Ru-doped 2H-WS2 (P63/mmc) with 4.17% of W sites substituted (7.7×10²⁰ cm⁻³), bulk layered crystal, periodic array of neutral dopants, at the undoped r2SCAN+rVV10 lattice, site symmetry mm2, no spin-orbit coupling | r²SCAN on r²SCAN+rVV10 geometries (remark: not checked against measurements; another form is close in energy, and other methods may prefer it; the valence band edge is ill-defined) | calculated mean energy of the Ru d level in the gap (above the valence band edge): 1.12 eV | calculated bottom of the Ru d level in the gap (above the valence band edge): 0.920 eV | calculated top of the Ru d level in the gap (above the valence band edge): 1.27 eV | filling of the Ru d level in the gap: 0.0 % | share on Ru of the Ru d level in the gap: 35 %